| formula | symmetry | case | theory | remark | result |
|---|---|---|---|---|---|
| K₄AuCuAs₂ | C2/m | neutral vacant K site, 32-atom supercell, referenced to the pure elements | r2SCAN+SOC | doubtful: it includes the strain energy of another functional's geometry | defect formation energy 1.4 eV |
| BaV2O6 | C222 | P substituting for O (site 1 of 5), 1 in 18 | r2SCAN | - | net spin moment of the cell 1 μB; largest spin moment on one atom 0.383 μB |
| La₃Al₄ | Immm | - | r2SCAN+SOC | - | density of states within about 0.4 eV of the Fermi level 0.860 states/eV per atom |
| In₈Sn | I4/mmm | - | rMS-RPBEl | doubtful: it includes the strain energy of another functional's geometry | energy of formation 0.0 eV/atom |
| Sr₃P₂(10-10) surface | P-3m1 | 4.4 Å thick film | PBEsol | - | work function 2.7 eV |
| CoPtCu(100) surface | I4mm | 6.7 Å thick film | HSE06 | - | net moment 0.8 μB/atom |
| Sc₅MnCu₄(110) surface | P4/mmm | 4.5 Å thick film | HSE06 | - | density of states within about 0.2 eV of the Fermi level 0.572 states/eV per atom; spin polarisation near the Fermi level 4.30 %; largest spin moment on one atom 4.053 μB |
| Ge | P43212 | (100) surface, 11.9 Å film, hydrogen-capped | rMS-RPBEl | doubtful: it includes the strain energy of another functional's geometry | surface energy relative to the bulk and H2 molecules 0.418 J/m² |
| HfAgZn(001) surface | P4/nmm | 10.7 Å thick film | LDA | - | density of states within about 0.2 eV of the Fermi level 1.199 states/eV per atom |
| Ca₄PtBiO | I4mm | neutral vacant O site, 35-atom supercell, referenced to the pure elements | MACE-MPA-0 (machine-learned potential) | - | defect formation energy 5.8 eV |
| Ni3N | P6322 | (11-20) surface, 4.5 Å film | r2SCAN | - | density of states within about 0.2 eV of the Fermi level 0.975 states/eV per atom |
| Ga₃B₂NP₄ | R3m | - | MACE-MPA-0 (machine-learned potential) | - | bulk modulus 83 GPa |
| chalcopyrite ZnSiP2 | I-42d | Br substituting for P, 1 in 16 | optB86b-vdW | doubtful: it includes the strain energy of another functional's geometry | substitution energy 1.7 eV |
| MgSO₄ | Pmn2₁ | Li substituting for Mg, 1-in-4 replacement | r2SCAN | - | net spin moment of the cell 1 μB; largest spin moment on one atom 0.128 μB |
| FeZnO₃ | R-3 | Ga substituting for Zn, 1-in-8 replacement | r2SCAN | doubtful: two programs disagree under PBEsol | spin polarisation near the Fermi level 49.52 %; net spin moment of the cell 33 μB; largest spin moment on one atom 3.941 μB |
| CoFePd₃Ni₃ | P4mm | - | PBEsol | - | net moment 1.0 μB/atom |
| NbTeI₃ | P2/c | free-standing 2D crystal, thickness of 2 layers | r2SCAN+D3(BJ) | - | hole mass (harmonic mean over directions) 1.001 m_e |
| Zr₃Se₄Te₂ | - | neutral vacant Se site (site 1 of 2) in a sheet, 27-atom supercell, referenced to the pure elements | LDA | doubtful: it includes the strain energy of another functional's geometry | defect formation energy 2.8 eV |
| Zr₂V₃Pt | P6₃/mmc | - | HSEsol | - | density of states within about 0.4 eV of the Fermi level 0.595 states/eV per atom |
| OsCl₄ | Cmmm | neutral vacant Cl site (2-fold site), Os-rich limit, 30-atom supercell | r2SCAN-L | doubtful: it includes the strain energy of another functional's geometry | defect formation energy 2.1 eV |
| 2H-NbSe2 | P63/mmc | Al substituting for Nb, 1 in 8 | LDA | doubtful: the cells may differ in a second way, such as a distortion that only some of them made, so their differences needn't come from the stated change | density of states within about 0.4 eV of the Fermi level 0.680 states/eV per atom |
| In₇GaSe₅S₃ | Pm | free-standing 2D crystal, 1-layer | r2SCAN+D3(BJ) | - | energy of formation -0.6 eV/atom |
| Pt3Pd2Ga | C2/m | (010) surface, 8.4 Å film | HSE06 | doubtful: it includes the strain energy of another functional's geometry | surface energy 1.8 J/m2 |
| Ag₅Se₄ | I4/m | Sb substituting for Ag (6-fold site), 1-in-15 replacement | PET-OMat-S (machine-learned potential) | - | substitution energy -0.5 eV |